First-principles data

DFT (PBE) run on Cu2MnIn [Fm-3m] finished: ΔEf = 0.09 eV per atom
r2SCAN meta-GGA run on CoF4 [Cmce] finished: ΔEf = -1.80 eV per atom
DFT (PBE) run on CsI [P63/mmc], no spin finished: ΔEf = -1.53 eV per atom [lab value: CsI (Pm-3m): formation enthalpy = -337 kJ/mol (298 K)]
r2SCAN meta-GGA run on Ra4BiAsO [I4mm] finished: ΔEf = -1.57 eV per atom
r²SCAN+U run on Ba2MnO6Si [P21/m] finished: ΔEf = -2.88 eV per atom
r2SCAN meta-GGA run on BiKO8Se2 [R-3] finished: ΔEf = -1.10 eV per atom
r²SCANh run on H2PbSr3 [Cmcm] finished: ΔEf = -0.71 eV per atom
DFT (PBE) run on perovskite LaO3Pd finished: ΔEf = -1.93 eV per atom
r2SCAN meta-GGA run on Be2MgNb2S6 [Pc] finished: ΔEf = -1.34 eV per atom
r2SCAN meta-GGA run on Na2NiVF7 [Imma] finished: ΔEf = -2.93 eV per atom
r²SCAN+D4 run on O7P4 [Cc] finished: ΔEf = -1.79 eV per atom
r²SCAN+rVV10 run on Ba3N2O6Zr3 [C2/m] finished: ΔEf = -3.06 eV per atom
r2SCAN meta-GGA run on VFe2B2 [Pmmn] finished: ΔEf = -0.47 eV per atom
DFT (PBE) run on Heusler Ni2ScSn [Fm-3m] finished: ΔEf = -0.55 eV per atom
r2SCAN meta-GGA run on B4Co6LuY [P6/mmm] finished: ΔEf = -0.42 eV per atom
r²SCAN+rVV10 run on Cs2AuCl [P4/mmm] finished: ΔEf = -1.31 eV per atom
HSEsol run on CsTlSnBr6 [P42/mmc] finished: ΔEf = -1.10 eV per atom
r2SCAN meta-GGA run on C2Co16Ga3Ge4Ti8 [I4/mmm] finished: ΔEf = -0.40 eV per atom
r2SCAN meta-GGA run on TcO3 [Pmmm] finished: ΔEf = -1.43 eV per atom
DFT (PBE) run on I2OSi [P21] finished: ΔEf = -1.24 eV per atom
r²SCAN+rVV10 run on ClGe [P-3m1] finished: ΔEf = -0.67 eV per atom
r2SCAN meta-GGA run on Cu7Rh2O8 [C2/m] finished: ΔEf = -0.68 eV per atom
r2SCAN meta-GGA run on Sc3Zr15In2 [Pm] finished: ΔEf = -0.11 eV per atom
r2SCAN meta-GGA run on BKSe3Tl2 [P21/m] finished: ΔEf = -0.63 eV per atom
r²SCAN+D4 run on Cd3SbTeSe3I [P63mc] finished: ΔEf = -0.55 eV per atom
r2SCAN meta-GGA run on CsCl-type YTl [Pm-3m], no spin finished: ΔEf = -0.46 eV per atom
r2SCAN meta-GGA run on VMoB2 [Amm2] finished: ΔEf = -0.74 eV per atom
r²SCAN+U+rVV10 run on Cl4CsW [P4/mmm] finished: ΔEf = -1.39 eV per atom
r2SCAN meta-GGA run on Fe4K3S6 [Fmm2] finished: ΔEf = -0.94 eV per atom
r2SCAN meta-GGA run on LiPdS [Cmme] finished: ΔEf = -0.74 eV per atom
HSE06 hybrid DFT run on Na3P11 [Pbcn] finished: ΔEf = -0.29 eV per atom
r2SCAN meta-GGA run on Co2Mn [P-3m1] finished: ΔEf = -0.14 eV per atom